Calculated properties

Pt2Tc4H (Cm, #8) by r2SCAN => reflectance at 58.4 nm by TDDFT 30.7 %, reflectance at 30.4 nm by TDDFT 0.80 %, depth of absorption at 58.4 nm by TDDFT 4.1 nm, depth of absorption at 30.4 nm by TDDFT 13.7 nm
KSeCN (Pbcm, #57) by HSE06 => calculated least direct gap 4.87 eV
BiSeCl (Pnma, #62) by r2SCAN+rVV10 => lowest optical vibration 30 cm⁻¹, highest vibration at Γ, with the longitudinal shift 227 cm⁻¹
Ta2KO5 (I41/amd, #141) by r2SCAN, for the best-conducting or the mean polarisation => energy of the lowest plasmon for the best-conducting or the mean polarisation 1.80 eV
Ti4CaBa3O12 (P4mm, #99) by HSE06 => calculated least direct gap 3.47 eV
PbTlCa2 (Fm-3m, #225) by PBEsol with the coupling to phonons => Sommerfeld coefficient γ 7.68 mJ/(mol K²)
WI2F6 (Cmmm, #65) by optB86b-vdW => calculated band gap 0.00 eV
LuSc(BO3)2 (R-3) by r2SCAN => calculated least direct gap 5.03 eV
maslovite (PtBiTe) by PBEsol with the coupling to phonons => Sommerfeld coefficient γ 5.09 mJ/(mol K²)
Ni2Mg2LiSb2 (R3m, #160) by PBEsol => density 6.03 g/cm³, states at Fermi level 0.25 per eV per atom
KAsO2 (Pbcm, #57) by r2SCAN => formation energy -1.67 eV per atom
H3AsO3 (R3, #146) by r2SCAN+rVV10 => volume 11.1 Å³ per atom